gaseous Nb(OH)4, name: tetrahydroxoniobium | B2GP-PLYP-D3(BJ)//ωB97X-D3(BJ) (remark: not checked against measurements) | vertical ionization energy: 6.80 eV | adiabatic ionization energy: 5.66 eV | adiabatic electron affinity: 0.43 eV | anion vertical detachment energy: 1.19 eV